Calculated properties

Ta3Te2S4 [P3m1, trigonal] by r²SCAN+rVV10 => total ms (with SOC) 1.13 μB per formula unit
Y2Sc2Sn2N [I4/mmm] by DFT-r2SCAN => total ms (with SOC) 0.93 μB per formula unit
La3PtGe2 [Pnma, orthorhombic] by DFT-r2SCAN => total ms (with SOC) 0.89 μB per formula unit
Ca8Al2Bi [Immm, orthorhombic] by DFT-r2SCAN => total ms (with SOC) 1.28 μB per formula unit
Ca6Bi2PS [P21/c] by r²SCAN+rVV10 => total ms (with SOC) 0.97 μB per formula unit
Sc5Ir4Al [P4/mmm, tetragonal] by DFT-r2SCAN => total ms (with SOC) 0.24 μB per formula unit
Np3PN6 [Cmc21] by DFT-r2SCAN => total ms (with SOC) 7.61 μB per formula unit
Sc6AgTe2 [Pnma] by DFT-r2SCAN => total ms (with SOC) 0.31 μB per formula unit
YHfNi10 [Pmmm, orthorhombic] by DFT-r2SCAN => total ms (with SOC) 3.40 μB per formula unit
Y6ZnSn2 [P-62m, hexagonal] by DFT-r2SCAN => total ms (with SOC) 4.30 μB per formula unit
Cs5Au2 [C2/c] by DFT-r2SCAN => total ms (with SOC) 0.41 μB per formula unit
K2NaThF8 [Pmmm, orthorhombic] by DFT-r2SCAN => total ms (with SOC) 1.00 μB per formula unit
BaYbAsBr [R3m, rhombohedral] by r²SCAN+rVV10 => total ms (with SOC) 0.08 μB per formula unit
K2SrAcO4 [P2/m] by DFT-r2SCAN => total ms (with SOC) 0.76 μB per formula unit
Ba2SrSn2 [P4/mbm, tetragonal] by DFT-r2SCAN => total ms (with SOC) 0.45 μB per formula unit
Ba3YSn2O9 [P-3m1, trigonal] by DFT-r2SCAN => total ms (with SOC) 1.00 μB per formula unit
Ba3SrAu [Cm, monoclinic] by DFT-r2SCAN => total ms (with SOC) 0.21 μB per formula unit
K4NaPu3O12 [Im-3m, cubic] by DFT-r2SCAN => total ms (with SOC) 2.75 μB per formula unit
Ca5Rh2Bi [I4/mcm] by DFT-r2SCAN => total ms (with SOC) 0.42 μB per formula unit
Ag7BiF12 [R-3, rhombohedral] by DFT-r2SCAN => total ms (with SOC) 1.96 μB per formula unit
NbPd12Au3 [P4/mmm, tetragonal] by DFT-r2SCAN => total ms (with SOC) 0.77 μB per formula unit